DFT results

We ran harmonic transition-state theory on RPBE//rev-vdW-DF2 on the loss of one H atom from adsorbed SiH2F to the Si/Ti-terminated Ti5Si3(0001) surface, leaving SiHF* and H* (remark: the program warned about an electronic state; its magnetic state may differ from rev-vdW-DF2's) and found that its log10 of the backward rate constant in s⁻¹ (300 °C, per site at unit coverages) is 2.3. We ran ωB97X-D3(BJ) on gaseous RuO(OH)2 (name: dihydroxooxoruthenium) (remark: a ground state's spin is unsure) and found that its zero-point energy is 0.832 eV, its lowest harmonic wavenumber is 191 cm-1 and its highest harmonic wavenumber is 3853 cm-1. We ran HSE06 (partly with r²SCAN force constants) + T-matrix and Boltzmann transport on Ga substituting for Sn (GaSn) in rutile SnO2 in #136 (charge -1, no free-carrier scattering, 1e20 defects/cm³, averaged over directions) (remark: the same calculation in r2SCAN missed its lab check on dopants that give free carriers; the defect's scattering is probably a little low) and found that its lattice thermal conductivity at 300 K (free paths limited by boundaries to 20 nm) is 11.7 W/(m K), its lattice thermal conductivity at 300 K (free paths limited by boundaries to 100 nm) is 22.2 W/(m K) and its lattice thermal conductivity at 300 K (free paths limited by boundaries to 1000 nm) is 34.9 W/(m K). We ran ωB97M-V//ωB97X-D3(BJ) on the gas-phase dissociative ionization e⁻ + Pd(allyl)F → Pd(allyl)⁺ + F + 2 e⁻ (remark: not checked against measurements) and found that its thermochemical threshold energy at 0 K is 10.65 eV. We ran HSE06 (relaxed in HSE06) on Cl on O's site in amorphous In-Ga-Zn oxide (In:Ga:Zn = 10:1:1) (at an O site originally bonded to In at 2.15 Å, In at 2.15 Å, In at 2.21 Å, In at 2.21 Å) (remark: a learned potential made the glass; not checked against measurements; one site in one model) and found that its reaction energy of filling the O vacancy (negative if favourable) (from ½Cl2, charge 0 when empty and +1 when filled, Fermi level at the conduction band minimum) is -1.02 eV and its reaction energy of filling the O vacancy (negative if favourable) (from ½Cl2, charge +2 when empty and +1 when filled, Fermi level at the conduction band minimum) is -1.38 eV. When the band of the scissor of BH2 bonded to Ge and Si (one mode per cell) at the reacting site after the step BH3(g) → BH2* + H* (at the two atoms of one dimer (bare Si and bare Ge)) on otherwise H-covered Si(001)-2×1 (2.4 nm² cell) is calculated with DFT-PBEsol (remark: not checked against measurements; the product may have lower forms), the infrared intensity (per cell, field normal to the surface) is 5.5 km/mol. When H interstitial in amorphous Ga-Zn-O (Ga:Zn = 2:1) (168-atom sample no. 7) is calculated with HSE06 + transition-state theory with r²SCAN prefactors (remark: a learned potential made the glass; the activation energy is too high, to judge by measurements), the log10 of the defect's diffusivity in cm²/s (at 100 °C, Fermi level at the conduction band minimum, with trapping at charge -1) is -17.1, the log10 of the defect's diffusivity in cm²/s (at 200 °C, Fermi level at the conduction band minimum, with trapping at charge -1) is -13.9, the log10 of the defect's diffusivity in cm²/s (at 300 °C, Fermi level at the conduction band minimum, with trapping at charge -1) is -11.8 and the log10 of the defect's diffusivity in cm²/s (at 400 °C, Fermi level at the conduction band minimum, with trapping at charge -1) is -10.3. When an O atom (bonded to 2 Ga and 1 Zn at 1.83 to 2.04 Å) in gallium zinc oxide (amorphous, 5 Ga per 1 Zn) (defect-free, quenched sample 2) is calculated with HSE06 on r²SCAN geometries (remark: such values missed their lab check; a learned potential made the glass; the sign means little, as η is near 1), the quadrupole coupling C_Q of ¹⁷O is -4.97 MHz. We ran transition-state theory on rev-vdW-DF2//r²SCAN+rVV10 on 1-octanethiol adsorbed on a-Si3N4 with 4.3 NH2/nm² and 4.3 NH/nm² (2.33 nm² cell) (remark: not checked against measurements; one patch of a glass that a learned potential made; the slab has a lower form) and found that its Arrhenius activation energy of molecular desorption (250 °C) is 0.86 eV, its log10 of the rate constant of molecular desorption in s⁻¹ (150 °C) is 9.0, its log10 of the rate constant of molecular desorption in s⁻¹ (250 °C) is 11.0 and its log10 of the rate constant of molecular desorption in s⁻¹ (350 °C) is 12.3. When gaseous RuH2Cl2 (name: dichlorodihydridoruthenium) is calculated with ωB97X-D3(BJ), the Hirshfeld charge on the Ru atom is 0.43 e, the Hirshfeld charge on each H atom is -0.02 e, the Hirshfeld charge on each Cl atom is -0.20 e, the Hirshfeld spin population on the Ru atom is 1.54, the Hirshfeld spin population on each H atom is -0.02 and the Hirshfeld spin population on each Cl atom is 0.24. When an O atom (neighbours Ga at 1.87 Å (which has 5 O), Zn at 1.92 Å (4 O), Zn at 1.98 Å (5 O); 3.32 Å from the defect) at an O vacancy (charge +1; the missing O was bonded to 1 In and 3 Zn; nearest metals In at 2.2 Å, Zn at 2.2 Å, Zn at 2.3 Å, Zn at 2.5 Å and Zn at 3.7 Å) in amorphous phase of In-Ga-Zn-O with 2:1:2 cation stoichiometry is calculated with HSE06 on r²SCAN geometries (remark: not checked against measurements; a learned potential made the glass; it may ionize in a larger cell; this form is never the stable one in HSE06), the isotropic ¹⁷O hyperfine coupling is -46.2 MHz, the principal ¹⁷O hyperfine value (smallest in size) is -40.9 MHz, the principal ¹⁷O hyperfine value (middle in size) is -40.9 MHz and the principal ¹⁷O hyperfine value (largest in size) is -56.8 MHz. When the reaction of adsorbed N2H4 with adsorbed Cl to give adsorbed NH2NH and adsorbed HCl on Ru(0001) pre-covered with 6.9 Cl atoms per nm² (1.02 nm² cell) is calculated with optB88-vdW//rev-vdW-DF2 (remark: the same calculation in rev-vdW-DF2 missed its lab check on clean surfaces' barriers; an adsorbed state may be short-lived; the barrier may be too high, as the path starts above the reactants' lowest state), the reverse activation barrier from the separately adsorbed products is 0.43 eV. We ran ωB97X-D3(BJ) on the reactant complex of the gas-phase oxidative addition Ru(dmbd)(CO)2 + H2O → RuH(dmbd)(OH)(CO)2 (singlet; dmbd: 2,3-dimethylbutadiene) and found that its O-H distance (bond that the reaction breaks) is 0.97 Å, its O-H Mayer bond order (bond that the reaction breaks) is 0.96, its Ru-O distance (bond that the reaction forms) is 2.32 Å, its Ru-O Mayer bond order (bond that the reaction forms) is 0.25, its Ru-H distance (bond that the reaction forms) is 2.70 Å and its Ru-H Mayer bond order (bond that the reaction forms) is 0.00. When an In atom (bonded to 6 O; 3.71 Å from the defect) at an O vacancy holding one H (charge +1; as H on metal; the missing O was bonded to 1 In and 2 Zn; nearest metals Zn at 1.5 Å, Zn at 1.6 Å, In at 2.5 Å, Ga at 2.9 Å and Zn at 3.4 Å) in underdense amorphous InGaZnO4 of density 5.53 g/cm³ is calculated with DFT-r2SCAN (remark: not checked against measurements; a learned potential made the glass; without the cell's charged background, about 0.2 eV higher per unit of positive charge; with the core hole its sign may differ), the initial-state In 1s binding-energy shift (relative to its element's mean in the defect-free film) is -0.04 eV and the initial-state In 1s binding-energy shift (relative to the same atom without the defect) is -0.04 eV. We ran DFT-r2SCAN on Lu on Hf's site in HfO2 in Pca21 (net spin 1 μB at charge 0 and 0 μB at charge -1) (remark: the same atoms are lower as another defect; such values missed their lab check) and found that its effective phonon energy (charge 0, along the 0/-1 configuration coordinate) is 19 meV, its relaxation energy (charge -1, from the geometry of charge 0) is 0.79 eV, its Huang Rhys factor (charge -1, from the geometry of charge 0) is 21, its effective phonon energy (charge -1, along the 0/-1 configuration coordinate) is 28 meV and its emission width at 0 K (electron capture at charge 0) is 0.50 eV. When an extra Au atom on the surface of free-standing puckered monolayer GeSe is calculated with DFT-HSE06 (remark: such sites, shapes and spins missed their lab check), the net spin moment (charge +1) is 0.0 μB, the distance from the Au atom to its nearest neighbour, Ge (charge +1) is 2.37 Å, the height of the Au atom above the sheet's outer atomic plane (charge +1) is 1.06 Å, the Bader charge of the Au atom (charge +1) is -0.12 e, the net spin moment (charge 0) is 1 μB and the distance from the Au atom to its nearest neighbour, Ge (charge 0) is 2.57 Å. When the gas-phase abstraction Ir(acac)(CO)2 + NH2 → Ir(CH3C(O)CHC(CH2)O)(CO)2 + NH3 (acac: acetylacetonate) is calculated with ωB97X-D3(BJ), the C-H distance (reacting bond in the first reactant) is 1.10 Å, the C-H Mayer bond order (reacting bond in the first reactant) is 0.95, the Hirshfeld charge on the Ir in the first reactant is 0.09 e and the Hirshfeld charge on the C at the reaction site in the first reactant is -0.11 e. We ran r²SCAN-D4//ωB97X-D3(BJ) on the reaction ZnCl2(g) → ZnCl(g) + Cl(g) (remark: not checked against measurements) and found that its bond dissociation energy at 0 K is 4.36 eV. We ran rev-vdW-DF2 on H2* → 2 H* on Al/Sc-terminated Al3Sc(111) (remark: this method missed its lab check; DFT didn't follow the whole path) and found that its activation barrier from the adsorbed reactant is 0.46 eV and its energy of the transition state relative to the gas-phase reactant is 0.19 eV. We ran r²SCAN on r²SCAN+rVV10 geometries on a surface O atom (bonded to Si, and to Zn of the adsorbate; 0.2 Å below the adsorbate-free surface's top heavy atom) beside the adsorbed product of the step Zn-O-H* + Hf(NMe2)4 → Zn-O-Hf(NMe2)3* + HNMe2 (earlier: ZnMe2 binds at O-H and loses Me as CH4, then H2O replaces the grafted group's Me with OH, releasing CH4) on α-cristobalite SiO2(101) with 4.9 single silanols per nm² (coverage 0.61 per nm²) (remark: the product may have lower forms) and found that its Bader charge of O (ground state) is -1.48 e and its Bader charge of O (with the core hole, counting its charge) is -0.83 e. We ran r²SCAN with semicore states on an O atom (bonded to 4 In at 2.12 to 2.20 Å) in amorphous form of In2O3 (defect-free, quenched sample 4) (remark: such values missed their lab check; a learned potential made the glass; the sign means little, as η is near 1) and found that its quadrupole coupling C_Q of ¹⁷O is -1.71 MHz. We ran transition-state theory on optB88-vdW//r²SCAN+rVV10 on tetrakis(dimethylamido)hafnium adsorbed on a full inhibitor layer of hexafluoroacetylacetone (enol) (bound by Hhfac → C5HO2F6* + ½ H2; 2.7 per nm²) on clean Cu(111) surface (1.48 nm² cell, gas at 10 Pa) (remark: not checked against measurements; with estimated vibrations) and found that its log10 of the equilibrium fractional coverage by the intact molecule, ignoring reactions (250 °C) is -8.1. We ran transition-state theory on r²SCAN+rVV10 on the reaction HfCl4 → HfCl3* + Cl* at a full inhibitor layer of 3-hexyne (bound by hexyne → C6H9* + ½ H2; 2.8 per nm²), less one molecule per cell, on bare (100) face of TiN (1.78 nm² cell, gas at 10 Pa) (remark: not checked against measurements; its electronic state is in doubt; with estimated vibrations) and found that its Arrhenius activation energy of the reaction from the adsorbed state (250 °C) is 0.95 eV, its log10 of the prefactor of the reaction from the adsorbed state in s⁻¹ (250 °C) is 13.1, its log10 of the rate constant of the reaction from the adsorbed state in s⁻¹ (250 °C) is 4.0, its log10 of the reverse rate constant in s⁻¹ (250 °C) is 11.2 and its log10 of the forward rate per site in s⁻¹, ignoring the reverse reaction (250 °C) is 3.7. When wurtzite Al0.67Sc0.33N with La on 16.7% of the cation sites ((0001) film at +3% biaxial strain, one quasi-random Al24Sc16La8N48 cell, single domain) is calculated with DFT-PBEsol (remark: not checked against measurements), the piezoelectric constant e33 is 2.90 C/m², the piezoelectric constant e31 is -0.59 C/m², the piezoelectric constant e15 is -0.28 C/m² and the piezoelectric constant e31,f of a clamped film is -2.71 C/m².